Simulation summary

theta-Al₂O₃, vacancy–nitrogen defect pair (V_Al–N_O), charge +1, spin 1/2, on the Al site with 4 O at a mean 1.77 Å and the O site with 3 Al at a mean 1.83 Å, about C1 symmetry, nucleus: N with 1 O at 1.20 Å, part of the defect and with the most spin; HSE; isotropic ¹⁴N hyperfine coupling a: 18.0 MHz; axial ¹⁴N hyperfine coupling b (A∥ = a + 2b): 44.5 MHz; quadrupole coupling eQVzz/h of ¹⁴N: 6.90 MHz; field-gradient asymmetry η: 0.43; net spin on the atom (in its Voronoi cell): 0.729 electrons; net s spin on the atom (in its PAW sphere): 0.015 electrons